When ordered SiS0.5Se1.5 (space group C2/m, #12) (C2/m ordering, 0% unlike pairs) is calculated with r2SCAN+D3(BJ), the heat of formation is -0.57 eV/atom.

When Ag2Se3 (space group Immm, #71) is calculated with DFT (LDA), the heat of formation is 0.12 eV/atom.

We ran DFT (LDA) on BaSrLiRuO6 (space group F-43m, #216) and found that its heat of formation is -2.27 eV/atom.

We ran r2SCAN+rVV10 on MgCdScN (space group R3m, #160) (remark: doubtful: it includes the strain energy of another functional's geometry) and found that its heat of formation is -0.27 eV/atom.